DFT results

With r²SCAN, we obtain for a Zn atom (bonded to 4 O; to 5 O without the defect; 2.44 Å from the defect) at an O vacancy holding two H (charge +2; as one H on metal and a hydroxyl; the missing O was bonded to 2 In and 2 Zn; nearest metals In at 2.1 Å, Zn at 2.1 Å, Zn at 2.4 Å, In at 2.8 Å and Zn at 3.0 Å) in amorphous InZnO_x (In/Zn = 1/2) (remark: such values missed their lab check; a learned potential made the glass) a quadrupole coupling C_Q of ⁶⁷Zn of 32.2 MHz and a field-gradient asymmetry η of 0.40.
Calculations on a Zn atom (bonded to 4 O; 3.47 Å from the defect) at interstitial H (charge +1; as a hydroxyl; nearest metals Zn at 2.4 Å, Zn at 2.5 Å, Ga at 2.6 Å, Zn at 2.7 Å and Ga at 3.4 Å) in amorphous GaZnO_x (Ga/Zn = 1/2) with LAK on r²SCAN geometries (remark: such values missed their lab check; a learned potential made the glass; includes a lasting rearrangement of the glass) yield a quadrupole coupling C_Q of ⁶⁷Zn of 18.7 MHz.
Calculations on a Zn atom (bonded to 4 O; 2.53 Å from the defect) at an O vacancy with one H 3.2 Å away (charge -1; as H on metal; the missing O was bonded to 4 Zn; the metals nearest to the vacant site are Zn at 1.5 Å, Zn at 1.6 Å, Zn at 2.0 Å, Zn at 2.7 Å and Zn at 3.2 Å) in amorphous InZnO_x (In/Zn = 1/3) with LAK on r²SCAN geometries (remark: such values missed their lab check; a learned potential made the glass; it may ionize in a larger cell; metals trap two of the electrons, and in HSE06 such forms are almost never as stable as charge +1) yield a quadrupole coupling C_Q of ⁶⁷Zn of 20.5 MHz.
With HSE06 on r²SCAN geometries, we obtain for a Zn atom (bonded to 5 O; 3.71 Å from the defect) at interstitial H (charge -1; as H on metal; nearest metals In at 1.8 Å, Zn at 1.9 Å, Zn at 2.5 Å, Zn at 3.0 Å and Zn at 3.0 Å) in amorphous In-Ga-Zn-O (In:Ga:Zn = 1:3:6) (remark: such values missed their lab check; a learned potential made the glass; usually not the lowest form at this charge) a quadrupole coupling C_Q of ⁶⁷Zn of 9.6 MHz.
Calculations on a Zn atom (neighbours O at 1.94, 1.98 and 2.01 Å; H at 1.67 Å; nearest metal Zn at 2.79 Å; 1.67 Å from the defect) at an O vacancy holding one H (charge +1; as H on metal; the missing O was bonded to 1 In and 2 Zn; nearest metals Zn at 1.8 Å, In at 2.0 Å, Zn at 2.6 Å, Zn at 3.4 Å and Zn at 3.4 Å) in amorphous In-Ga-Zn oxide (In:Ga:Zn = 2:1:3) with HSE06 on r²SCAN geometries (remark: such values missed their lab check; a learned potential made the glass) yield a quadrupole coupling C_Q of ⁶⁷Zn of 25.0 MHz and a field-gradient asymmetry η of 0.16.
Calculations on a Zn atom (bonded to 4 O at 1.90 to 2.05 Å) in amorphous In-Ga-Zn oxide (In:Ga:Zn = 3:2:1) (defect-free, quenched sample 7) with LAK on r²SCAN geometries (remark: such values missed their lab check; a learned potential made the glass) yield a quadrupole coupling C_Q of ⁶⁷Zn of -21.3 MHz.
Calculations on a Zn atom (bonded to 4 O; 2.45 Å from the defect) at an O vacancy with one H 4.3 Å away (charge +1; as H on metal; the missing O was bonded to 3 Ga and 1 Zn; the metals nearest to the vacant site are Ga at 2.1 Å, Zn at 2.2 Å, Ga at 2.4 Å, Ga at 2.5 Å and Ga at 3.1 Å) in amorphous InGaZnO4 with a low mass density of 5.53 g cm⁻³ with LAK on r²SCAN geometries (remark: such values missed their lab check; a learned potential made the glass; the structure isn't a minimum in HSE06) yield a quadrupole coupling C_Q of ⁶⁷Zn of 20.8 MHz.
Calculations on a Zn atom (bonded to 3 O at 1.80 to 2.03 Å) in amorphous GaZnO_x (Ga/Zn = 1/5) (non-defective cell, melt-quench realization 3) with LAK on r²SCAN geometries (remark: such values missed their lab check; a learned potential made the glass; the sign means little, as η is near 1) yield a quadrupole coupling C_Q of ⁶⁷Zn of 47.5 MHz.
With r²SCAN with semicore states, we obtain for a Zn atom (bonded to 4 O at 1.88 to 2.03 Å) in amorphous InZnO_x (In/Zn = 1/5) (non-defective cell, melt-quench realization 4) (remark: such values missed their lab check; a learned potential made the glass) a quadrupole coupling C_Q of ⁶⁷Zn of 17.2 MHz.
With HSE06 on r²SCAN geometries, we obtain for a Zn atom (bonded to 5 O; to 4 O without the defect; 3.85 Å from the defect) at interstitial H (charge -1; as H on metal; nearest metals Zn at 1.6 Å, Zn at 1.6 Å, Ga at 2.7 Å, Ga at 3.0 Å and Ga at 3.4 Å) in amorphous GaZnO_x (Ga/Zn = 1/1) (remark: such values missed their lab check; a learned potential made the glass; usually not the lowest form at this charge; includes a lasting rearrangement of the glass) a quadrupole coupling C_Q of ⁶⁷Zn of 21.5 MHz.
With HSE06 on r²SCAN geometries, we obtain for a Zn atom (neighbours O at 1.92, 1.96, 2.00, 2.17 and 2.43 Å; nearest metal Zn at 2.92 Å; 2.42 Å from the defect) at interstitial H (charge +1; as a hydroxyl; nearest metals Zn at 2.4 Å, Zn at 2.5 Å, In at 2.6 Å, Zn at 2.6 Å and Zn at 3.0 Å) in amorphous InZnO_x (In/Zn = 2/1) (remark: such values missed their lab check; a learned potential made the glass) a quadrupole coupling C_Q of ⁶⁷Zn of 33.5 MHz and a field-gradient asymmetry η of 0.52.